Computed values

formula; space group; system; functional; remark; net spin moment of the cell [μB]; largest spin moment on one atom [μB]
inverse spinel magnesium gallate; #74; neutral Ga vacancy (4-fold site), 28-atom simulation cell; DFT-r2SCAN; -; 3; 0.679
ordered In₀.₂₅Ga₀.₇₅Se; #156; neutral In vacancy, biaxial ε_∥ = -1% on (0001), 32 atoms/cell; DFT (LDA); doubtful: the moment doesn't fit the electron count, so bands are partly filled on this k-mesh; 0.559; 0.167
Ga₂InN₃; #119; C atom occupying a N lattice site (next to 4 Ga), +2% biaxial strain in the (001) plane (indexed on the ordered cell), 6.67% C doping; DFT-PBEsol; doubtful: the moment doesn't fit the electron count, so bands are partly filled on this k-mesh; 0.716; 0.152
Bi₂ClO₄Y; #123; Ti atom occupying a Bi lattice site, 1 in every 8 substituted; DFT-PBE; -; 0.972; 0.639